{"compound": "tetragonal Zn2Bi", "space_group": "No. 141", "method": "PET-MAD-S 1.6 (machine-learned potential)", "volume [Å³ per atom]": 20}